DFT results

Task: estimate the r2SCAN with HSE06 band edges result for interstitial Ba in BaZnO2 in P3121 (remark: further charges may be stable).
Answer: transition level above valence band (+2/+1) 3.83 eV, transition level below conduction band (+2/+1) 0.11 eV and transition level below conduction band (+1/0) 0.03 eV